Computed values

Within PET-MAD-S 1.6 (machine-learned potential), MgHfRuRh (F-43m) is found to have an energy of formation of -0.69 eV per atom. Within DFT-PBEsol, Al₅NP₄ (Imm2, orthorhombic) is found to have an energy of formation of -0.63 eV per atom. NbPt₂Se₄Te₂ (C2/m, monoclinic) was studied in rev-vdW-DF2 (remark: doubtful: it includes the strain energy of another functional's geometry), where its energy of formation equals -0.30 eV per atom. Na₂PbSnCl₆ (R3, rhombohedral) was studied in DFT (LDA) (remark: doubtful: it includes the strain energy of another functional's geometry), where its energy of formation equals -1.50 eV per atom. Within DFT-PBEsol, Mg4HgSTe4 (R3m) is found to have an energy of formation of -0.76 eV per atom. Within r²SCAN+rVV10, InGeS3 (P-31m) is found to have an energy of formation of -0.64 eV per atom. Within rSCAN, GaSeF (C2/m, monoclinic) (remark: doubtful: it includes the strain energy of another functional's geometry) is found to have an energy of formation of -1.57 eV per atom. LiHg₂TlSe₄ (I4̄2m, tetragonal) was studied in MS2 (remark: doubtful: it includes the strain energy of another functional's geometry), where its energy of formation equals -0.42 eV per atom.